At the r²SCAN + transition-state theory with a kT/h prefactor level, a regular O atom near the interface of SiO2 on Si(110) (0.7 Å into the amorphous SiO2 from interface 1, total charge +1, reaction: H in a bond of the channel → H on the interface's O) (remark: one path at one site in one model; not checked against measurements) shows a zero-point-corrected log10 of the reverse reaction rate in s⁻¹ at 125 °C of -1.7 and a zero-point-corrected log10 of the reverse reaction rate in s⁻¹ at 400 °C of 4.5.